Simulation summary

With PET-OMat-S+D3(BJ) (machine-learned potential), we obtain for GeSSe [P1] a formation energy per atom of -0.33 eV atom⁻¹.

With DFT (LDA), we obtain for MgSn7O8 [I4mm] a formation energy per atom of -1.67 eV atom⁻¹.

With PET-OMat-S+D3(BJ) (machine-learned potential), we obtain for SnTi3N4Cl4 [Cmm2] a formation energy per atom of -1.34 eV atom⁻¹.

With DFT-PBE, we obtain for Mg2PbPBr3 [P4/mmm] a formation energy per atom of -0.92 eV atom⁻¹.